Calculated properties

* Co2Ga2Sn (P-3m1): DFT-PBEsol C33 291.7 GPa, C44 50.05 GPa, Poisson's ratio ν_H in the Hill approximation 0.313, aggregate compressional wave velocity V_P 5.165 km s⁻¹, v_t (polycrystal) 2.696 km s⁻¹, Debye temperature from elastic constants 367.0 K